Computed values

formula  space group  case  method  remark  result
Al6As5Se  C2/m  -  AM05  -  electronic density of states near the Fermi level (within about 0.4 eV) 0.285 states/eV per atom
Hf-Zr-Ga-Bi compound Hf3Zr3GaBi2  P-62m  -  PBEsol  -  electronic density of states near the Fermi level (within about 0.4 eV) 0.427 states/eV per atom; isotropic shear modulus μ (Hill approximation) 57.67 GPa; VRH Young's modulus 148.4 GPa; stiffness matrix element C11 199.4 GPa; stiffness matrix element C12 86.01 GPa; stiffness matrix element C13 82.31 GPa
BaCu2Al3  P6/mmm  Li substituting for Cu, 1 in 12  HSE06  -  electronic density of states near the Fermi level (within about 0.4 eV) 0.292 states/eV per atom
Mg-Y-Ag compound Mg2YAg  Cmcm  neutral B in an interstitial position, supercell of 32 atoms  r2SCAN+SOC  -  electronic density of states near the Fermi level (within about 0.4 eV) 0.563 states/eV per atom
ZrSn2Se6 (zirconium tin selenide)  P-31c  -  rev-vdW-DF2  -  electronic density of states near the Fermi level (within about 0.4 eV) 0.383 states/eV per atom
A15 AuTa3  Pm-3n  -  r2SCAN  -  electronic density of states near the Fermi level (within about 0.4 eV) 1.063 states/eV per atom
epsilon-tantalum nitride  P-62m  Cr atom occupying a Ta lattice site (6-fold site), 16.7% Cr doping  TASK  doubtful: the cells may differ in a second way, such as a distortion that only some of them made, so their differences needn't come from the stated change  electronic density of states near the Fermi level (within about 0.4 eV) 0.291 states/eV per atom; degree of spin polarisation around E_F 61.05 %; cell spin magnetic moment 1.655 μ_B; largest local spin magnetic moment μ_spin 2.736 μ_B
NbWCo6  P-6m2  neutral Co vacancy (site 2 of 2), 24-atom cell  BEEF-vdW  -  electronic density of states near the Fermi level (within about 0.4 eV) 0.951 states/eV per atom; degree of spin polarisation around E_F -12.84 %; largest local spin magnetic moment μ_spin 0.440 μ_B
VW3S7Te  P3m1  Ga atom occupying a W lattice site (site 1 of 3), site fraction 1/12  optPBE-vdW  -  electronic density of states near the Fermi level (within about 0.4 eV) 0.299 states/eV per atom; degree of spin polarisation around E_F -12.99 %; cell spin magnetic moment 3.282 μ_B; largest local spin magnetic moment μ_spin 0.736 μ_B
V3B2  P4/mbm  -  HSE06  -  electronic density of states near the Fermi level (within about 0.4 eV) 0.255 states/eV per atom
Nb2Pt3  C2/m  -  LDA  -  electronic density of states near the Fermi level (within about 0.4 eV) 0.644 states/eV per atom
Mg-Ga-Sn compound Mg3GaSn4  Pmmm  Zn atom occupying a Ga lattice site, site fraction 1/4  r2SCAN+SOC  doubtful  electronic density of states near the Fermi level (within about 0.4 eV) 0.360 states/eV per atom
VNiP (vanadium nickel phosphide)  P-62m  O atom occupying a P lattice site (3-fold site), site fraction 1/9  MGGAC  -  electronic density of states near the Fermi level (within about 0.4 eV) 0.880 states/eV per atom
Ga2In5As2Sb5  Cm  -  r2SCAN  -  electronic density of states near the Fermi level (within about 0.4 eV) 0.052 states/eV per atom
SrTcO3 (strontium technetium oxide)  Imma  neutral vacant O site (5-fold site), supercell of 30 atoms  HSE12s  -  electronic density of states near the Fermi level (within about 0.4 eV) 0.322 states/eV per atom
Sc-Pd-Sn compound ScPd6Sn2  P-62m  -  LDA  -  electronic density of states near the Fermi level (within about 0.4 eV) 0.319 states/eV per atom